First-principles data

Compound  Symmetry  Case  Theory  Remark  Result  measured
CuAlGe (110)  F4̄3m  4.1 Å thick layer  DFT-LDA  doubtful: it includes the strain energy of another functional's geometry  E_surf 1.17 J/m²  -
BaAg₂SiSTe₃  P1  -  DFT (PBEsol)  -  bulk modulus 29 GPa  -
Fe₅Ni₆Ge  -  thin (001)-oriented layer, ~10 Å thick, indexed on the ordered crystal's axes, outermost Fe replaced by Cr  DFT (PBEsol)  -  density of states within about 0.2 eV of the Fermi energy 1.137 states/eV per atom; spin polarisation in the vicinity of the Fermi level 19.59 %; max. atomic spin moment m_s 3.230 μB  -
Sc2InS  R3m  -  rev-vdW-DF2  -  density of states within about 0.2 eV of the Fermi energy 0.581 states/eV per atom; avg. Fermi velocity v_F 3.397 10⁵ m/s  -
Ta4CoSi  P4/mcc  (101) surface, 5.8 Å film  HISS  -  calculated E_gap 0.00 eV  -
Mn3Co2  C2/m  -  PET-OMat-S (machine-learned potential)  -  cell volume per atom 11.1 Å³/atom  -
RhPt₂Zn  Cmmm  neutral zinc vacancy (V_Zn), cell size N_atoms = 32  HISS  -  density of states within about 0.4 eV of the Fermi energy 0.543 states/eV per atom  -
SrAuP (112̄0)  P6₃/mmc  6.5 Å thick layer  DFT (PBEsol)  -  E_surf 0.96 J/m²  -
Pt₄Cu₂Al₉  P3m1  neutral platinum vacancy (V_Pt) (site 3 of 4), cell size N_atoms = 45  HSE12s  -  density of states within about 0.4 eV of the Fermi energy 0.186 states/eV per atom  -
TiAu2  I4/mmm  Fe substituting for Ti, 1 in 9  r²SCAN+rVV10  -  substitution energy E_sub 1.79 eV  -
Y₆AlSb₂ (101̄0)  P6̄2m  14.1 Å thick layer  PET-OMAD-S (machine-learned potential)  -  E_surf 0.85 J/m²  -
Ta₂Mo₅  R3̄m  -  r²SCAN+SOC  -  density of states within about 0.2 eV of the Fermi energy 0.416 states/eV per atom  -
BaIr₂Sn₂ (010)  Fddd  11.5 Å thick layer  HSE06 hybrid DFT  -  calculated E_gap 0.00 eV  -
TaPd  P4/nmm  calcium replacing palladium (Ca_Pd), 1 in every 16 substituted  r2SCAN meta-GGA  -  length of lattice vector a 3.296 Å; lattice constant c 6.156 Å; mean distance between the dopant and its 14 nearest neighbours 3.033 Å; volume change per atom 1.981 %  -
ScAsSe  I4/mmm  neutral arsenic vacancy (V_As), relative to the pure elements, supercell of 30 atoms  HSE06 hybrid DFT  doubtful: it includes the strain energy of another functional's geometry  E_f 0.31 eV  -
MgZn₂ (001)  C2/c  12.1 Å thick layer  r2SCAN meta-GGA  -  mean nearest-neighbour distance 2.725 Å; distance between the top and bottom atomic planes of the slab 9.974 Å; minimum nearest-neighbour distance 2.700 Å  -
Ca₃As₂P  P6̄2m  lithium replacing calcium (Li_Ca) (site 2 of 2), 1 in every 18 substituted  r2SCAN meta-GGA  -  substitution energy E_sub 2.05 eV  -
W₂Mo₃AlN₆  P3m1  -  HSE06 hybrid DFT  -  density of states within about 0.4 eV of the Fermi energy 0.453 states/eV per atom  -
CaNi₂In₂  C2/m  -  DFT (PBEsol)  -  cell volume per atom 19.6 Å³/atom  -
CoCu₂Al₄  R3̄m  neutral copper vacancy (V_Cu), cell size N_atoms = 28  HSE06 hybrid DFT  -  total spin magnetic moment of the cell 7.041 μB; max. atomic spin moment m_s 1.778 μB  -
Zr₄PtCu (110)  P4/mmm  9.3 Å thick layer  optB88-vdW  -  vacuum work function 4.05 eV  -
Ti₅C₄O (001)  Immm  15.2 Å thick layer  DFT-LDA  -  vacuum work function 3.82 eV  -
SrLa₄ (101)  I4/mmm  11.0 Å thick layer  DFT (PBEsol)  doubtful  density of states within about 0.2 eV of the Fermi energy 1.656 states/eV per atom  -
Pt₃Cu₂ (0001)  R3̄m  10.8 Å thick layer  DFT (PBEsol)  -  E_surf 1.25 J/m²  -
La₂Fe₂Al₂C (010)  C2/m  4.2 Å thick layer  HSE06 hybrid DFT  -  density of states within about 0.2 eV of the Fermi energy 0.533 states/eV per atom  -
NbMo₂Pt  P4₂/mmc  tantalum replacing molybdenum (Ta_Mo), 1 in every 16 substituted  HSE06 hybrid DFT  -  density of states within about 0.4 eV of the Fermi energy 0.830 states/eV per atom  -
SrRhZnIn  R3m  neutral antisite indium on the rhodium sublattice (In_Rh), relative to the pure elements, supercell of 32 atoms  r²SCAN+SOC  doubtful: it includes the strain energy of another functional's geometry  E_f 0.69 eV  -
MgSc₂Ge₂  P4/mbm  neutral magnesium vacancy (V_Mg), cell size N_atoms = 30  r2SCAN meta-GGA  -  density of states within about 0.4 eV of the Fermi energy 0.406 states/eV per atom  -
Ba2SiTeS3  Cc  -  DFT-LDA  doubtful: it includes the strain energy of another functional's geometry  E_f -1.54 eV atom⁻¹  -
Zn₂SiO₄-V  -  -  r2SCAN meta-GGA  -  E_f -2.18 eV atom⁻¹  Zn2SiO4 (willemite, R-3): formation enthalpy -1584 kJ/mol (298 K)
Sb₂AsS₂  C2/m  niobium replacing antimony (Nb_Sb) (3-fold site), 1 in every 12 substituted  r²SCAN+D3(BJ)  -  length of lattice vector a 10.52 Å; cell length b 3.994 Å; lattice constant c 11.87 Å; mean distance between the dopant and its 3 nearest neighbours 2.674 Å; volume change per atom -5.220 %  -
V₃Al₂C  P4₁32  -  PET-MAD-S 1.6 (machine-learned potential)  -  E_f -0.47 eV atom⁻¹  -